DFT results

O5 Sb1 Ta1 in I4mm, #107 was studied in r2SCAN meta-GGA (remark: doubtful), where its hole mass (harmonic mean over directions) equals 1.450 m_e.
YCd4BiO4 in P4/mmm was studied in r2SCAN meta-GGA, where its volume equals 18 Å³/atom.